DFT results

Task: estimate the r²SCAN+rVV10 result for Pt(MeCp)Me3 adsorbed on bare Si0.5Ge0.5(100), with buckled dimers (p(2×2)) (undissociated, 0.82 molecules/nm²) (remark: partly dissociated, with a bond stretched by over 18%; one random arrangement of the alloy; at best metastable, as a reacted form is lower in r2SCAN+rVV10).
Answer: maximum change in C–C bond length upon adsorption -0.055 Å and maximum adsorption-induced C–H bond length change 0.016 Å